{"formula": "rhombohedral Sr2PdZn(11-20)", "sg": "R3m, rhombohedral", "case": "4.4 Å thick layer", "xc": "r2SCAN+SOC", "electronic density of states near the Fermi level (within about 0.2 eV) [states/eV per atom]": 0.386}
{"formula": "monoclinic Rb4Hg2O(010)", "sg": "C2/m, monoclinic", "case": "10.6 Å thick layer", "xc": "r2SCAN", "electronic density of states near the Fermi level (within about 0.2 eV) [states/eV per atom]": 0.527}
{"formula": "rhombohedral CrWN2", "sg": "R3m, rhombohedral", "xc": "r2SCAN+rVV10", "remark": "not the ground state", "electronic density of states near the Fermi level (within about 0.2 eV) [states/eV per atom]": 0.433, "⟨v_F⟩ [10⁵ m/s]": 3.652, "spin polarisation near the Fermi level [%]": -14.22, "largest single-site spin moment (m_max) [μ_B]": 2.586}
{"formula": "tetragonal NbNi2Al3", "sg": "P4/mmm, tetragonal", "xc": "HSE06", "electronic density of states near the Fermi level (within about 0.2 eV) [states/eV per atom]": 0.266}
{"formula": "rhombohedral W5Mo3(10-10)", "sg": "R32, rhombohedral", "case": "6.1 Å thick layer", "xc": "r2SCAN+SOC", "electronic density of states near the Fermi level (within about 0.2 eV) [states/eV per atom]": 0.924}
{"formula": "tetragonal CsRh2As2", "sg": "I4/mmm, tetragonal", "xc": "TM", "electronic density of states near the Fermi level (within about 0.2 eV) [states/eV per atom]": 0.318}
{"formula": "tetragonal Ti4NiBi2(101)", "sg": "I4/mcm, tetragonal", "case": "10.8 Å thick layer", "xc": "PBEsol", "electronic density of states near the Fermi level (within about 0.2 eV) [states/eV per atom]": 1.102, "spin polarisation near the Fermi level [%]": -0.20, "largest single-site spin moment (m_max) [μ_B]": 0.494}
{"formula": "TaSe2", "sg": "P-6m2", "case": "sheet, 1 layer", "xc": "r2SCAN+D3(BJ)", "electronic density of states near the Fermi level (within about 0.2 eV) [states/eV per atom]": 0.782}
{"formula": "PdNiIn2Bi", "sg": "P3m1", "case": "(11-20) surface, 6.7 Å film", "xc": "PBEsol", "electronic density of states near the Fermi level (within about 0.2 eV) [states/eV per atom]": 0.533}
{"formula": "rhombohedral Mg2Au4AgAl", "sg": "R-3m, rhombohedral", "xc": "PBEsol", "electronic density of states near the Fermi level (within about 0.2 eV) [states/eV per atom]": 0.259}
{"formula": "tetragonal SrMnGe(100)", "sg": "P4/nmm, tetragonal", "case": "4.0 Å thick layer", "xc": "PBEsol", "electronic density of states near the Fermi level (within about 0.2 eV) [states/eV per atom]": 0.804, "spin polarisation near the Fermi level [%]": -25.50, "largest single-site spin moment (m_max) [μ_B]": 2.773}
{"formula": "tetragonal YSc2Al(110)", "sg": "P4mm, tetragonal", "case": "7.0 Å thick layer", "xc": "LDA", "electronic density of states near the Fermi level (within about 0.2 eV) [states/eV per atom]": 1.590}
{"formula": "tetragonal Rh4Ni3Ge(100)", "sg": "I4/mmm, tetragonal", "case": "9.5 Å thick layer", "xc": "PBEsol", "electronic density of states near the Fermi level (within about 0.2 eV) [states/eV per atom]": 1.580, "spin polarisation near the Fermi level [%]": -17.88, "largest single-site spin moment (m_max) [μ_B]": 0.568}
{"formula": "cubic MgZrZn2(110)", "sg": "Fm-3m, cubic", "case": "6.9 Å thick layer", "xc": "r2SCAN+D3(BJ)", "electronic density of states near the Fermi level (within about 0.2 eV) [states/eV per atom]": 0.529}
{"formula": "rhombohedral chrome carbide(0001)", "sg": "R-3c, rhombohedral", "case": "4.5 Å thick layer", "xc": "PBEsol", "electronic density of states near the Fermi level (within about 0.2 eV) [states/eV per atom]": 0.847, "spin polarisation near the Fermi level [%]": 5.19, "largest single-site spin moment (m_max) [μ_B]": 0.559}
{"formula": "TaPt", "case": "thin (110)-oriented layer, approximately 9 Å in thickness, {11-22}-oriented with respect to the parent hexagonal axes", "xc": "SOGGA", "electronic density of states near the Fermi level (within about 0.2 eV) [states/eV per atom]": 0.793}
{"formula": "hexagonal Zr2Co3Al(10-10)", "sg": "P63/mmc, hexagonal", "case": "8.7 Å thick layer", "xc": "HSE06", "electronic density of states near the Fermi level (within about 0.2 eV) [states/eV per atom]": 0.607}
{"formula": "V5Mo2", "case": "(100) film, about 9 Å thick ({332} on the underlying cubic axes)", "xc": "PBEsol", "electronic density of states near the Fermi level (within about 0.2 eV) [states/eV per atom]": 1.069}
{"formula": "Cu2P", "case": "thin (111)-oriented layer, approximately 12 Å thick, with Pd on the outermost Cu sites", "xc": "PBEsol", "electronic density of states near the Fermi level (within about 0.2 eV) [states/eV per atom]": 0.530}
{"formula": "Ca2Mg2Cu", "case": "thin (11-20)-oriented layer, with a thickness of about 8 Å, orientation given in the ordered crystal's own axes", "xc": "MS-PBEl", "electronic density of states near the Fermi level (within about 0.2 eV) [states/eV per atom]": 0.795}
{"formula": "La2Pd2Au3", "sg": "C2/m", "case": "(001) surface, 13.4 Å film", "xc": "HSEsol", "electronic density of states near the Fermi level (within about 0.2 eV) [states/eV per atom]": 0.411}
{"formula": "TiTaO4", "case": "thin (010)-oriented layer, thickness t ≈ 11 Å (ordered-cell indices), S substitution at the outermost O sites", "xc": "r2SCAN", "electronic density of states near the Fermi level (within about 0.2 eV) [states/eV per atom]": 0.141, "spin polarisation near the Fermi level [%]": 98.83, "largest single-site spin moment (m_max) [μ_B]": 0.786}
{"formula": "Hf2RuSi2", "sg": "C2/m", "xc": "optB88-vdW", "electronic density of states near the Fermi level (within about 0.2 eV) [states/eV per atom]": 0.432}
{"formula": "orthorhombic Nb3N(100)", "sg": "Pnma, orthorhombic", "case": "13.7 Å thick layer", "xc": "BEEF-vdW", "electronic density of states near the Fermi level (within about 0.2 eV) [states/eV per atom]": 0.645}
{"formula": "Sc2Zr2N3", "case": "thin (001)-oriented layer, thickness t ≈ 11 Å (ordered-cell indices), Sn substitution at the outermost Zr sites", "xc": "r2SCAN", "electronic density of states near the Fermi level (within about 0.2 eV) [states/eV per atom]": 0.355}
{"formula": "Sr4RhAg2", "sg": "C2/m", "case": "(110) surface, 8.8 Å film", "xc": "r2SCAN", "electronic density of states near the Fermi level (within about 0.2 eV) [states/eV per atom]": 0.647}
{"formula": "FeCoPI", "sg": "Pmm2", "case": "sheet, 3 layers", "xc": "r2SCAN", "electronic density of states near the Fermi level (within about 0.2 eV) [states/eV per atom]": 0.537}
{"formula": "tetragonal La5YAg4(110)", "sg": "P4/mmm, tetragonal", "case": "7.9 Å thick layer", "xc": "r2SCAN", "electronic density of states near the Fermi level (within about 0.2 eV) [states/eV per atom]": 1.165}
{"formula": "1T-titanium(IV) sulfide", "xc": "rev-vdW-DF2", "electronic density of states near the Fermi level (within about 0.2 eV) [states/eV per atom]": 0.177, "⟨v_F⟩ [10⁵ m/s]": 2.944}
{"formula": "Co2Ni", "case": "thin (001)-oriented layer, slab thickness ca. 10 Å, Miller indices {100} in the underlying cubic lattice, Fe substitution at the outermost Co positions", "xc": "HSEsol", "electronic density of states near the Fermi level (within about 0.2 eV) [states/eV per atom]": 0.326, "largest single-site spin moment (m_max) [μ_B]": 3.397}
{"formula": "monoclinic PdAuAg4(100)", "sg": "C2/m, monoclinic", "case": "17.0 Å thick layer", "xc": "AM05", "electronic density of states near the Fermi level (within about 0.2 eV) [states/eV per atom]": 0.271}
{"formula": "VRh3", "sg": "Pm-3m", "case": "(311) surface, 4.5 Å film", "xc": "HSE12s", "electronic density of states near the Fermi level (within about 0.2 eV) [states/eV per atom]": 0.459}